Calculated properties

hybrid DFT (HSE06) run on CsGdS₂ [P6₃/mmc], Va_Cs⁰, 32-atom host supercell, chemical potentials taken from the elemental phases (remark: doubtful: it includes the strain energy of another functional's geometry) finished: defect formation energy = 3.51 eV
DFT (LDA) run on Au₅Ag [Amm2], Hᵢ⁰, 36-atom simulation cell, Ag-rich chemical potentials (remark: doubtful: it includes the strain energy of another functional's geometry) finished: defect formation energy = 0.12 eV
r2SCAN+D3(BJ) run on Mo₃S₃Se₂Te [P3m1], Va_S⁰ (site 2 of 3), 36-atom host supercell, chemical potentials taken from the elemental phases finished: defect formation energy = 3.66 eV
DFT (PBEsol) run on AgTl3Te2 [P21/c], neutral Te-on-Tl antisite (8-fold site), 24-atom cell, from the pure elements finished: defect formation energy = 1.13 eV